First-principles data

| formula | space group | case | theory | result |
|---|---|---|---|---|
| Ca2Sc2CAs2 | P-6m2, No. 187 | uniaxial strain ε = +2.4% along [0001] | PBE | ΔE vs. the undeformed cell 3.598 meV/atom; uniaxial stress (tension positive) 2.073 GPa |
| LaAu3SiAl | P2/m, No. 10 | uniaxial strain ε = -4.5% along [100] | PET-MAD-S 1.6 (machine-learned potential) | ΔE vs. the undeformed cell 14.42 meV/atom; uniaxial stress (tension positive) -5.419 GPa |
| Fe3AlO6 | R3, No. 146 | uniaxial strain ε = +1.6% along [0001] | rigid-ion Morse (force field) | ΔE vs. the undeformed cell 2.154 meV/atom; uniaxial stress (tension positive) 4.723 GPa |
| BiSmCuO4 | I4mm | +0.8% uniaxial strain along [100] | PET-OMat-S (machine-learned potential) | ΔE vs. the undeformed cell 0.357 meV/atom; uniaxial stress (tension positive) 1.075 GPa |
| AlBNP | P3m1, No. 156 | -3% (0001) biaxial strain | PET-OMat-S (machine-learned potential) | ΔE vs. the undeformed cell 27.96 meV/atom; avg. in-plane stress (+ = tension) -13.15 GPa |
| InGaPAs | Pm | +2.4% biaxial strain in the (100) plane | PET-MAD-S 1.6+D3(BJ) (machine-learned potential) | ΔE vs. the undeformed cell 7.845 meV/atom; avg. in-plane stress (+ = tension) 2.160 GPa |
| WMoO6 | P4cc | +2% biaxial strain in the (110) plane | PET-OMat-S (machine-learned potential) | ΔE vs. the undeformed cell 8.408 meV/atom; avg. in-plane stress (+ = tension) 5.099 GPa |
| In4GaAs3Sb2 | Cm, No. 8 | +1.6% (010) biaxial strain | PET-OMAD-S+D3(BJ) (machine-learned potential) | ΔE vs. the undeformed cell 4.295 meV/atom; avg. in-plane stress (+ = tension) 1.494 GPa |
| ZnHgSeTe | Pmm2, No. 25 | +0.5% (100) biaxial strain | PBE | ΔE vs. the undeformed cell 0.330 meV/atom; avg. in-plane stress (+ = tension) 0.394 GPa |
| Ba3ZrTi2O9 | Amm2, No. 38 | +3% (100) biaxial strain | PET-MAD-S 1.6+D3(BJ) (machine-learned potential) | ΔE vs. the undeformed cell 14.23 meV/atom; avg. in-plane stress (+ = tension) 5.061 GPa |
| In5P4As | I-4m2 | +0.75% biaxial strain in the (001) plane | PBE | ΔE vs. the undeformed cell 0.737 meV/atom; avg. in-plane stress (+ = tension) 0.593 GPa |
| TiSe2 | - | isolated sheet, +3% in-plane biaxial strain | GFN1-xTB (tight binding) | ΔE vs. the undeformed cell 9.154 meV/atom; mean in-plane 2D stress (positive = tensile) 1.034 N/m |